Computed values

Zn5SSe2Te2 [R3m] by PBE → volume per atom 25.2 Å^3/atom
orthorhombic Fe2PtNi [Cmmm], +1.5% isotropic strain within the (010) plane by MACE-MPA-0 (machine-learned potential) → volume per atom 13.1 Å^3/atom
tetragonal Li2SrTa2S7 [I4/mmm] by PBE → volume per atom 20.9 Å^3/atom
Sn2CSi5 [Cmm2] by WC → volume per atom 20.5 Å^3/atom